Computed values

orthorhombic BaYAgTe3 in #63 by HSE06 -> Nv*K* for holes (HSE06) 1.0, HSE06 hole effective mass along the lightest direction 0.25 m_0, largest principal hole effective mass (HSE06) 0.78 m_0, smallest HSE06 direct gap between the top two valence bands near the band edge 0.13 eV, assured HSE06 complexity factor for holes 1.0, assured DOS mass md* for holes from HSE06 0.36 m_0
triclinic CrHf2O6 in #2, temperature: 300, mass of: Hf, mass: 91.2 by Boltzmann equation in r2SCAN+U, with Hf's mass set to 91.2 -> mean relative phonon linewidth at 300 K (BTE, r2SCAN+U, one element's mass changed) 1.88 %, relative coherence contribution to the lattice thermal conductivity at 300 K (BTE, r2SCAN+U, mass of one element modified) 3.83 %, τ_4ph⁻¹/τ_tot⁻¹ of heat-carrying modes (300 K, BTE, r²SCAN+U, modified mass for one element) 2.3 %, phonon MFP at 50% κL accumulation at 300 K from the r2SCAN+U BTE with the atomic mass of one element modified 30.2 nm
Ho2Re2C3 in C2/m, (001) surface by PBEsol -> WF 4.60 eV
cubic Ti6IrGa (321) surface in #200 by LDA -> surface energy γ 2.40 J m-2